Computed values

slab model of the tetragonal ZrO₂ (110) surface (P42/nmc, free-standing, 4 cation layers), hkl relative to a 3.6 Å × 3.6 Å × 5.2 Å cell, unpassivated, symmetry enforced
functional: r2SCAN+rVV10
remark: not checked against measurements; keeps its phase only while its symmetry is held
out-of-plane distance between metal-ion layers 1 and 2, numbered from each free surface and averaged over the two: 2.605 Å
out-of-plane distance between metal-ion layers 2 and 3, numbered from each free surface and averaged over the two: 2.581 Å

a free-standing (001) film of 6 cation layers cut from monoclinic (P21/c) Hf0.5Zr0.5O2, Hf and Zr in alternate planes, at -3% biaxial strain, bare
functional: r2SCAN+rVV10
remark: not checked against measurements
interlayer spacing between cation layers 1 and 2 (numbered from the surface with the higher vacuum level): 2.715 Å
interlayer spacing between cation layers 2 and 3 (numbered from the surface with the higher vacuum level): 2.702 Å
interlayer spacing between cation layers 3 and 4 (numbered from the surface with the higher vacuum level): 2.697 Å
interlayer spacing between cation layers 4 and 5 (numbered from the surface with the higher vacuum level): 2.702 Å
interlayer spacing between cation layers 5 and 6 (numbered from the surface with the higher vacuum level): 2.705 Å